## non-crystalline InGaZnO₄ formed by cooling at 3 kelvin per picosecond, O atom (bonded to 3 In; to 2 In and 1 Ga without the defect; 3.30 Å from the defect) at interstitial H (charge -1; as H on metal; nearest metals Zn at 1.6 Å, Ga at 1.7 Å, Zn at 3.0 Å, Ga at 3.2 Å and In at 3.3 Å)
r2SCAN results
remark: such values missed their lab check; a learned potential made the glass; usually not the lowest form at this charge
quadrupole coupling C_Q of ¹⁷O: 3.24 MHz
field-gradient asymmetry η: 0.24

## Si(100)-(2×1)-H phase with all dimers doubly occupied as H–Si–Si–H, band of the C-C stretch of CH bonded to two C (mixed with the bend of CH bonded to two C; the 2nd highest in wavenumber of 3 such; one mode per cell) at the reacting site after the step Si-H* + CoCp2 → Si-C5H5* + CoH(C5H5), lateral cell size 1.2 nm²
PBEsol results
remark: not checked against measurements; the product may have lower forms
infrared intensity (per cell, field normal to the surface): 0.9 km/mol

## amorphous GaZnO_x (Ga/Zn = 1/1), O atom (bonded to 2 Ga and 1 Zn; 4.00 Å from the defect) at interstitial H (charge -1; as H on metal; nearest metals Zn at 1.6 Å, Zn at 1.7 Å, Ga at 3.2 Å, Ga at 3.2 Å and Ga at 3.5 Å)
r2SCAN results
remark: not checked against measurements; a learned potential made the glass; usually not the lowest form at this charge; includes a lasting rearrangement of the glass; without the cell's charged background, about 0.2 eV higher per unit of positive charge; with the core hole its sign may differ
initial-state O 1s binding-energy shift (relative to its element's mean in the defect-free film): 0.14 eV
initial-state O 1s binding-energy shift (relative to the same atom without the defect): 0.06 eV

## aqueous cleavage of the Si-O bond of Si(CH3)(OH)2-OSiH3 (a cluster model of a low-k organosilicate) by water (helped by F⁻), 3 additional explicit water molecules, 1 M etchant, associative mechanism
r²SCAN-D4/SMD//B3LYP-D4 results
remark: this method missed its lab check
Gibbs energy barrier at 25 °C (largest rise from the reactants or any minimum reached first): 78.3 kJ/mol
log10 of the Eyring rate per bond in s⁻¹ (25 °C, 1 mol/L of etchant): -0.9

## zero-bias MIM junction of FE HfO₂(111) (Pca2_1) with Ru(0001) on both sides, 6 cation planes thick, hcp Ru strained to fit the film, abrupt single-domain model, polarization counted from cubic fluorite, with 1/2 H added for each outermost cation at its top interface, at the bottom electrode
PBEsol with a finer k-mesh on r²SCAN+rVV10 geometries results
remark: the same calculation in r2SCAN+rVV10 missed its lab check; includes any change in the interface's bonding
change in the electron barrier on polarization switching (pointing away from the electrode minus toward it): -0.20 eV

## IrF₆ on H-precovered Ir(211) (5.5 H/nm²), simulation cell of 1.09 nm² in the surface plane
optB88-vdW//rev-vdW-DF2 results
remark: the same calculation in rev-vdW-DF2 missed its lab check on clean surfaces; an adsorbed state may be short-lived; it binds differently on the clean surface
change in adsorption energy from the clean surface (positive if weaker): 0.80 eV

## β-Si₃N₄(10-10) with surface densities of 4.5 nm⁻² for NH₂ and 4.5 nm⁻² for NH, band of the antisymmetric Si-N stretch of NH bonded to two Si (one mode per cell) at the reacting site after the step N-H* + SiMe3(NMe2) → N-SiMe3* + HNMe2, lateral cell size 1.3 nm²
HSE06-D3(BJ) results
remark: the product may have lower forms
mean length of the stretching bonds: 1.730 Å

## second transition state in the aqueous cleavage of the Si-O bond of Si(OH)3-OSi(NH2)3 (a cluster model of silicon oxynitride) by HF, 3 further explicit waters, etchant at 1 mol/L, associative path; at this point: Si-O breaks
ωB97M-V/SMD//B3LYP-D4 results
Si-O Wiberg bond order (bond to the leaving group): 0.19
intrinsic atomic orbital charge on the central Si: 1.94 e
intrinsic atomic orbital charge on the leaving O: -1.05 e

## ferroelectric LiNbO3 in R3c, interstitial Au
r²SCAN with HSE06 band edges results
remark: a lower state may be missing; spin-orbit coupling matters here, and is left out; less sure for a partly filled d or f shell; the host's gap is unsure; the guest may have taken a host atom's site
transition level above valence band (+3/+1): 2.37 eV
transition level below conduction band (+3/+1): 2.67 eV

## titanium trialuminide (Al₃Ti) in I4/mmm, freestanding (112) thin film (t = 1.37 nm), TiAl3-type structure, 6-atomic-layer film
PBEsol on rescaled r²SCAN geometries results
remark: this method missed its lab check on elements' work functions
work function: 4.15 eV

## interstitial B at the coincidence interface of Si-terminated NiSi2(111) with Ta-terminated WC-type TaN(0001), one solute atom per 0.88 nm², matched at 7:12 surface cells, rotated by 10.9°, TaN strained by -1% and -1%
r2SCAN results
remark: this method missed its lab check; an idealized interface, with no sites tried inside the TaN; the fracture surfaces are metastable; the host has moments that may be an artifact; the conductor would break within itself first; a host atom has crossed to the other face
Rice-Wang change in the work of separation per solute atom (negative if embrittling) (solute on the TaN fracture surface): -0.81 eV
change in the work of separation per area (solute on the TaN fracture surface): -0.15 J/m²

## tetragonal strontium titanate in I4/mcm, Au incorporated on the Ti sublattice (Au_Ti), charge 0, spin 1/2, about C1 symmetry, nucleus: Au with 6 O at 1.98 to 2.15 Å, part of the defect and with the most spin
DD-PBE0 on HSE06 geometries results
remark: transition-metal guests' couplings missed their lab check; this charge is never the stable one; some of the distortion may be the host's own; the orbital term is left out, and may be large
isotropic ¹⁹⁷Au hyperfine coupling a: -49.3 MHz
axial ¹⁹⁷Au hyperfine coupling b (A∥ = a + 2b): 19.5 MHz

## HfZrO4 in Pc, Ti on Hf's site next to Y on Zr's site, polar orthorhombic phase, Hf and Zr in alternate (001) planes, charge 0, spin 1/2, about C1 symmetry, nucleus: O with 2 Hf at 2.07 to 2.12 Å, 1 Zr at 2.21 Å and 1 Y at 3.02 Å, 2.78 Å from the atom with the most spin
r²SCAN on HSE06 geometries results
remark: a lower, rearranged state exists; in a test radical the isotropic part was over 25% off the all-electron value
isotropic ¹⁷O hyperfine coupling a: -6.99 MHz
axial ¹⁷O hyperfine coupling b (A∥ = a + 2b): -6.17 MHz

## amorphous InGaO_x (In/Ga = 2/1), In atom (bonded to 6 O; 2.15 Å from the defect) at an O vacancy (charge +2; the missing O was bonded to 4 In; nearest metals In at 2.1 Å, In at 2.2 Å, In at 2.4 Å, In at 2.7 Å and In at 3.2 Å)
r2SCAN results
remark: such values missed their lab check, which had only other elements; a learned potential made the glass
quadrupole coupling C_Q of ¹¹⁵In: -281 MHz
field-gradient asymmetry η: 0.25

## chlorine substituting for oxygen in amorphous indium gallium zinc oxide (In:Ga:Zn = 5:1:6), O site originally coordinated by three Zn at 1.94, 1.97 and 2.03 Å and one In at 2.10 Å
HSE06 (relaxed in HSE06) results
remark: a learned potential made the glass; not checked against measurements; one site in one model; includes a lasting rearrangement of the glass
reaction energy of filling the O vacancy (negative if favourable) (from ½Cl2, charge +2 when empty and +1 when filled, Fermi level at the conduction band minimum): -1.55 eV

## SiH3CH3 adsorbed on Si-terminated IrSi(011) (axes b < a < c) precovered with 8.9 Cl per nm², 1.57 nm² cell
r²SCAN+rVV10//rev-vdW-DF2 results
remark: the same calculation in rev-vdW-DF2 missed its lab check on clean surfaces; it may split as it lands
change in adsorption energy from the clean surface (positive if weaker): 0.23 eV

## wurtzite gallium nitride, vacancy-Sc pair (V_N–Sc_Ga), ground-state structure at each charge state q
HSE06 results
remark: not checked against measurements
transition level above the valence band top at a hydrostatic volume change of -1.5% (+1/0): 2.682 eV
transition level above the valence band top at a hydrostatic volume change of +1.5% (+1/0): 2.704 eV
transition level above the valence band top at -2% biaxial strain in the (001) plane (+1/0): 2.440 eV
transition level above the valence band top at +2% biaxial strain in the (001) plane (+1/0): 2.609 eV
transition level above the valence band top at -1% strain under uniaxial stress along [100] in the most favourable orientation (+1/0): 2.654 eV
transition level above the valence band top at +1% strain under uniaxial stress along [100] in the most favourable orientation (+1/0): 2.642 eV

## polar orthorhombic (Pca21) ZrO₂ with Zn on 3.12% of the cation sites and compensating vacancies on 1.56% of the O sites, ε = 0% (biaxial), (001) film, Zr₃₁ZnO₆₃ SQS supercell, uniform P reversal along the tetragonal-mediated path
r2SCAN results
remark: not checked against measurements
switching barrier: 29.8 meV per formula unit
energy of the reversed state relative to the start, with the dopants left in place: 7.8 meV per formula unit
spontaneous polarization (half the charge switched along c): 47.1 μC/cm²

## amorphous In-Ga-Zn-O (In:Ga:Zn = 3:1:2), Ga atom (bonded to 4 O; 2.27 Å from the defect) at interstitial H (charge -1; as a hydroxyl; nearest metals Ga at 2.3 Å, Zn at 2.6 Å, In at 2.7 Å, Ga at 2.8 Å and In at 2.8 Å)
r2SCAN results
remark: such values missed their lab check; a learned potential made the glass; it may ionize in a larger cell; metals trap two of the electrons, and in HSE06 such forms are almost never as stable as charge +1; the sign means little, as η is near 1
quadrupole coupling C_Q of ⁷¹Ga: 13.1 MHz
field-gradient asymmetry η: 0.94

## MgAl2O4 spinel in Fd-3m, vanadium (V, which isn't a vacancy) on Mg's site
r²SCAN with HSE06 band edges results
remark: this method missed its lab check on levels
zero phonon line (electron capture at charge +2): 4.76 eV
relaxation energy (electron capture at charge +2): 1.33 eV
mean phonon energy (electron capture at charge +2): 92 meV
lower bound on the Huang Rhys factor (electron capture at charge +2): 14.4
classical barrier to nonradiative capture (electron capture at charge +2): 2.21 eV
emission width at 300 K (electron capture at charge +2): 0.85 eV

## single La interstitial in borosilicate glass containing four B per 15 Si atoms, total cell charge +2, mean over cells of the lowest-energy site
r2SCAN results
remark: the glass is a bond-switching model
Bader charge of La: 1.77 e
net spin moment: 1 μB

## surface reaction MoOCl₄_ad → MoCl₄_ad + O_ad on Si-terminated MoSi₂(112) (tetragonal phase) in the presence of 19.4 coadsorbed Mo per nm², simulation cell of 1.24 nm² in the surface plane
rev-vdW-DF2 results
remark: this method missed its lab check on clean surfaces' barriers; the barrier may be far too high, as the path may not begin at the reactant's lowest pose
energy of the transition state relative to the gas-phase reactant: -7.10 eV

## reaction SiF₂* → SiF* + F* on Si-terminated ZrSi₂(021) (axes c < a < b)
harmonic transition-state theory on optB88-vdW//rev-vdW-DF2 results
remark: the same calculation in rev-vdW-DF2 missed its lab check on barriers; the barrier may be too low, as DFT didn't follow the whole path
log10 of the forward rate constant in s⁻¹ (200 °C): 5.8
log10 of the forward rate constant in s⁻¹ (300 °C): 7.0
log10 of the forward rate constant in s⁻¹ (400 °C): 7.8
log10 of the backward rate constant in s⁻¹ (300 °C, per site at unit coverages): 5.5
log10 of the reaction probability per collision from the gas (300 °C): 0.0

## a-HfO₂/ML-WSe₂, W atom (bonded to 5 Se at 2.47 to 2.55 Å; 2.6 Å from the defect's centre; 3.0 Å into the monolayer WSe2 from the other interface) at a Se vacancy (charge -2; 1.6 Å into the monolayer WSe2 from the interface) in a stack
PBEsol ΔSCF on HSE06+D3(BJ) geometries results
remark: atoms' shifts narrowly missed their lab check; one small model of the interface
core-level W 4f binding-energy shift (relative to the mean line inside the monolayer WSe2 without the defect): -1.15 eV
initial-state part of the W 4f shift (relative to the mean line inside the monolayer WSe2 without the defect): -1.09 eV
final-state (screening) part of the W 4f shift (relative to the mean line inside the monolayer WSe2 without the defect): -0.06 eV